Simulation summary

* ordered GeTe0.5Se0.5(10-14) surface (space group R-3m, no. 166): r2SCAN+rVV10 (remark: the crystal distorts in a learned potential) E_vac − E_CBM (semilocal DFT) 3.87 eV, ionisation potential from a semi-local functional 4.07 eV